{"compound": "PbSi2C3", "space_group": "P3m1", "method": "r²SCAN", "median energy of the optical transitions [eV]": 5.944}
{"compound": "hexagonal WSi2", "system": "Fe_W, sublattice concentration 1/9", "method": "r²SCAN", "substitution energy [eV]": 1.2}
{"compound": "Au1 Ba2 O6 Y1", "space_group": "Fm-3m, no. 225", "system": "Cl_O, sublattice concentration 1/24", "method": "HSE", "remark": "doubtful: the run may have ended in a false, metastable or unconverged electronic or spin state", "theoretical widest gap near the Fermi level [eV]": 2.155, "theoretical gap between filled and empty levels [eV]": 0.000}
{"compound": "Zr2Si2TeSe", "space_group": "P4mm", "system": "Ge substituting for Si, 1 in 8", "method": "r²SCAN", "lattice constant a [Å]": 3.642, "lattice constant c [Å]": 9.482, "mean distance from the doped site to its 8 nearest neighbours [Å]": 2.718, "change in volume per atom [%]": 0.287}
{"compound": "Bi1 In1 S2 (010) surface", "space_group": "C2/m, no. 12", "system": "5.6 Å slab", "method": "HISS", "remark": "doubtful: this k-mesh is coarse for a metal", "electron affinity [eV]": 4.3}
{"compound": "Ba2 Bi1 Lu1 O6", "space_group": "R-3, no. 148", "system": "Ge_Bi, sublattice concentration 1/4", "method": "GGA-PBEsol", "net spin moment of the cell [μB]": 0.999, "largest spin moment on one atom [μB]": 0.102}
{"compound": "Ge1 Ru4 Sn1 Zn2", "space_group": "P4/mmm, no. 123", "system": "Vac_Zn^{0} (14-fold site), 32-atom host supercell", "method": "BEEF-vdW", "density of states within about 0.4 eV of the Fermi level [states/eV per atom]": 1.021}
{"compound": "As2 Li3 Y1", "system": "thin film exposing the (10-10) face, about 11 Å thick, orientation given in the ordered crystal's axes, with silver in place of the outermost lithium", "method": "HLE16", "electron affinity [eV]": 4.7}
{"compound": "alpha-PbO2 (010) surface", "space_group": "Pbcn, no. 60", "system": "14.8 Å slab", "method": "HSE", "electron affinity [eV]": 7.4}
{"compound": "YScSb2", "space_group": "P-3m1", "system": "neutral Sb interstitial, 36-atom cell, from the pure elements", "method": "GGA-PBEsol", "formation energy [eV]": 2.0}
{"compound": "Al3 Nb1 Ru6 Ti2", "space_group": "P-3m1, no. 164", "system": "Al_Ru^{0} (next to 4 Al, 1 Nb and 3 Ti), 36-atom host supercell", "method": "HSE", "density of states within about 0.4 eV of the Fermi level [states/eV per atom]": 0.286}
{"compound": "Ba1 P3 Zn3", "space_group": "Pm-3n, no. 223", "system": "In_Zn, sublattice concentration 1/12", "method": "LDA", "density of states within about 0.4 eV of the Fermi level [states/eV per atom]": 0.147}